DFT results

crystalline Si<sub>3</sub>Ge (P-4m2) with 1.9×10²⁰ cm⁻³ of As impurities at 1.56% Ge-site occupancy, ordered alloy, periodic array of neutral dopants, at the undoped r2SCAN lattice, no spin-orbit coupling by DFT (r2SCAN) (remark: not checked against measurements) → Fermi level relative to the conduction band minimum in the rigid-band model of the undoped host with the same number of electrons 0.226 eV, DOS at the Fermi level in the rigid-band approximation (undoped host, same electron density) 2.1e+21 per eV per cm³
InGaZnO4 (R3m) with Ti on 6.25% of the Ga sites (7.7×10²⁰ cm⁻³), crystal with Ga and Zn in separate layers, periodic array of neutral dopants, at the undoped r2SCAN lattice, no spin-orbit coupling by DFT (r2SCAN) (remark: not checked against measurements) → E<sub>F</sub> − E<sub>CBM</sub> 0.965 eV
heavily phosphorus-doped SiGe (F-43m, 1.5×10²¹ dopant atoms/cm³ on 6.25% of the germanium sites), ordered alloy, periodic array of neutral dopants, at the undoped r2SCAN lattice, no spin-orbit coupling by LAK on r²SCAN geometries (remark: not checked against measurements) → Fermi level relative to the conduction band minimum in the rigid-band model of the undoped host with the same number of electrons 0.348 eV, DOS at the Fermi level in the rigid-band approximation (undoped host, same electron density) 7e+21 per eV per cm³
β-Ga<sub>2</sub>O<sub>3</sub> (space group C2/m) doped with 9.5×10²⁰ cm⁻³ Cl substituting for 1.67% of the O, periodic array of neutral dopants, site beside 3 Ga (1 of them tetrahedral), at the undoped r2SCAN lattice, no spin-orbit coupling by DFT (r2SCAN) (remark: not checked against measurements) → height of the Fermi level above the conduction band bottom in the undoped crystal with the same free-electron density and a uniform neutralising background 1.046 eV